Calculated properties

crystal; space group; method; remark; energy relative to the composition-weighted average of Sc2InN3 and Ga2InN3 in their P21/m forms [meV per atom]
ScGa3In2N6; Pm; GGA-PBEsol; doubtful: the cell and its end members may not have kept one structure; 40.88
ScGaInN3; Pm; GGA-PBEsol; doubtful: the cell and its end members may not have kept one structure; 53.63